r²SCAN run on Au₂Sc₂Sr₃O₅Se₂ in No. 139 (remark: doubtful) finished: one-third of the trace of the high-frequency dielectric tensor = 6.261, directionally averaged long-wavelength refractive index = 2.502
PBEsol run on Ga₄P₂AsSb in No. 25 finished: V/N = 22.7 Å³/atom
PBEsol run on NiCoLaAs₂ in No. 119, -2% [001] uniaxial strain finished: lattice constant a = 4.087 angstrom, c lattice constant = 9.897 angstrom, ρ = 8.162 g/cm^3, avg. NN distance rNN = 2.504 angstrom, shortest La–neighbor distance in the first coordination shell = 3.189 angstrom, maximum distance from La to its first-shell neighbors = 3.209 angstrom
r²SCAN run on MoPt in P4/mmm finished: bulk modulus B = 296 GPa